Calculated properties

When an O atom (bonded to 4 Al at 1.83 to 2.01 Å; 2.2 Å from the defect's centre; 2.6 Å into the amorphous Al2O3 from the interface at the Ga face (0001) of Al0.25Ga0.75N) at an O vacancy (charge +2; 0.8 Å into the amorphous Al2O3 from the interface at the Ga face (0001) of Al0.25Ga0.75N) in a stack of Al2O3 on (0001) Al0.25Ga0.75N is calculated with HSE06 ΔSCF (remark: atoms' shifts narrowly missed their lab check; one small model of the interface; the glass has partly ordered), the core-level O 1s binding-energy shift (relative to the mean line inside the amorphous Al2O3 without the defect) is 2.07 eV.
When an adatom of Sn on free-standing puckered monolayer SnSe is calculated with rev-vdW-DF2 (remark: such values missed their lab check), the transition level above valence band (0/-1) is 0.96 eV, the transition level below conduction band (0/-1) is 0.06 eV and the transition level relative to the vacuum level (0/-1) is -3.58 eV.
When the gas-phase dissociative ionization e⁻ + InMe2(dmae) → InMe(dmae) + CH3⁺ + 2 e⁻ (dmae: 2-dimethylaminoethoxo) is calculated with B2GP-PLYP-D3(BJ)//ωB97X-D3(BJ) (remark: not checked against measurements), the thermochemical threshold energy at 0 K is 12.49 eV.
We ran DD-RSH-CAM on Zn-site K in ZnInGaO4 (No. 160) (remark: a lower state may be missing; a further charge may be stable; this method missed its lab check) and found that its lowest stable charge is -1 e.
We ran r2SCAN on an O interstitial at the Σ3 (112)[1-10] symmetric tilt grain boundary of CsCl-type NiAl (4.98 solutes per nm² of boundary) and found that its shortest O-Al distance is 1.78 Å, its shortest O-Ni distance is 1.92 Å, its Bader charge of the O solute is -1.74 e and its expansion normal to the boundary, relative to the clean one is 0.38 Å.
When a full inhibitor layer of pyridine (bound by pyridine → pyridine*) on hydroxylated monoclinic ZrO2 (-111) surface with a bridging OH density of 4.5 nm⁻² (1.33 nm² supercell, coverage of 3.8 molecules/nm²) is calculated with transition-state theory on ωB97M-V//r2SCAN+rVV10 (remark: r2SCAN+rVV10 missed its lab check on layers' densities and losses; this layer may not form), the log10 of the rate constant of molecular desorption in s⁻¹ (150 °C) is 4.4, the log10 of the rate constant of molecular desorption in s⁻¹ (250 °C) is 6.8, the log10 of the rate constant of molecular desorption in s⁻¹ (350 °C) is 8.4 and the log10 of the rate constant of molecular desorption in s⁻¹ (450 °C) is 9.6.
When the gas-phase reaction in which H2O adds oxidatively to the acetylacetonato complex Ir(acac)(CO) to produce IrH(acac)(OH)(CO) (acac: acetylacetonate) is calculated with ωB97M-V//ωB97X-D3(BJ), the Eckart tunneling factor at the highest transition state (100 °C) is 1, the Eckart tunneling factor at the highest transition state (200 °C) is 1, the Eckart tunneling factor at the highest transition state (300 °C) is 1 and the Eckart tunneling factor at the highest transition state (400 °C) is 1.
When gaseous InH2(SMe) (name: dihydrido(methanethiolato)indium) is calculated with ωB97M-V without VV10//ωB97X-D3(BJ) (remark: not checked against measurements), the mean static electronic polarizability is 11.2 Å³.
We ran rev-vdW-DF2 on NH3 adsorbed on bare Pt(111) (coverage 0.94 per nm², intact) (remark: the same calculation in r2SCAN+rVV10 missed its lab check) and found that its adsorption energy (negative if bound) is -1.16 eV.
We ran r2SCAN on an In atom (bonded to 6 O; to 5 O without the defect; 3.31 Å from the defect) at interstitial H (charge -1; as H on metal; nearest metals In at 1.8 Å, In at 2.1 Å, Zn at 2.3 Å, In at 3.2 Å and In at 3.3 Å) in amorphous multicomponent oxide with In, Ga and Zn cations in a mole ratio of 5:1:3 (remark: such values missed their lab check, which had only other elements; a learned potential made the glass; usually not the lowest form at this charge; includes a lasting rearrangement of the glass) and found that its quadrupole coupling C_Q of ¹¹⁵In is 182 MHz and its field-gradient asymmetry η is 0.15.
We ran r2SCAN on Sb on La's site in hexagonal La2O3 (P-3m1) (charge 0) (remark: such values missed their lab check) and found that its initial-state O 1s binding-energy shift from the perfect crystal (mean over 3 atoms 2.1 Å from the defect's centre, the lower in value of 2 sorts there) is 0.39 eV, its initial-state O 1s binding-energy shift from the perfect crystal (one atom 2.1 Å from the defect's centre, the higher in value of 2 sorts there) is 0.49 eV, its initial-state O 1s binding-energy shift from the perfect crystal (one atom 3.1 Å from the defect's centre) is -0.22 eV, its initial-state O 1s binding-energy shift from the perfect crystal (mean over 2 atoms 3.2 Å from the defect's centre) is -0.21 eV and its initial-state O 1s binding-energy shift from the perfect crystal (one atom 3.9 Å from the defect's centre) is -0.01 eV.
When vacancy-assisted cobalt migration in TaB2 (P6/mmm, no. 191) (substituting for Ta, as a complex with a vacant Ta site) is calculated with PBEsol on r2SCAN geometries (remark: not checked against measurements; an upper bound; activation energies built on it missed their lab check), the migration barrier (within the (001) plane) is 4.80 eV, the upper bound on the migration barrier (in all three dimensions) is 6.92 eV and the top of the highest hop in which the guest moves (above the lowest guest-vacancy pair) is 1.20 eV.
When the gas-phase ion-pair formation e⁻ + Rh(Me-amd)(C2H4) → Rh(C2H4)⁺ + Me-amd⁻ + e⁻ (Me-amd: N,N'-dimethylacetamidinato) is calculated with r2SCAN-D4//ωB97X-D3(BJ) (remark: not checked against measurements), the thermochemical threshold energy at 0 K is 8.76 eV.
When a pair of neutral B and Cd atoms in vacuum (head-on approach along the lowest potential curve found, at the stated c.m. energy) is calculated with scalar-relativistic LDA (remark: not checked against measurements), the distance of closest approach (at 1 eV) is 1.698 Å, the distance of closest approach (at 3 eV) is 1.555 Å, the distance of closest approach (at 10 eV) is 1.319 Å, the distance of closest approach (at 30 eV) is 1.066 Å, the distance of closest approach (at 100 eV) is 0.808 Å and the distance of closest approach (at 300 eV) is 0.603 Å.
When the gas-phase reaction RuO3 → RuO2 + O is calculated with optB88-vdW//PBE0-D3(BJ) (remark: not checked against measurements), the reaction enthalpy at 298 K is 508.6 kJ/mol.
We ran r2SCAN on Si3Ge (space group P-4m2) in which Al replaces 2.08% of the Ge atoms (2.5×10²⁰ cm⁻³) (atomically ordered alloy, neutral dopants on a regular lattice, r2SCAN cell of the dopant-free crystal, SOC off) (remark: not checked against measurements) and found that its band velocity relative to the undoped band's (corrected for the array's band folding, at the Fermi surface) is 0.98, its spectral weight kept by the unfolded band (at the Fermi surface) is 94 %, its share of the band on Al (at the Fermi surface) is 1.3 % and its share of the band on the replaced atom before doping (at the Fermi surface) is 0.7 %.